Calculated properties

crystal  space group  functional  result
MoZr₄  No. 12  PBEsol  polycrystalline longitudinal sound velocity 4.440 km/s; transverse elastic wave velocity in the polycrystal 1.951 km/s; Debye temperature derived from elastic moduli 239.6 K
Rh₃WTi₂  No. 123  PBEsol  softest optical mode frequency at q = 0 (negative if unstable) 73.44 cm⁻¹